Simulation summary

Calculations on a (110)-stacked superlattice of MgO and BeO, both in the sodium chloride structure (P21/m phase, 2/1 cation-layer periodicity, no external stress) with DD-PBE0 on r2SCAN+rVV10 geometries (remark: not checked against measurements) yield a theoretical energy gap of 7.94 eV.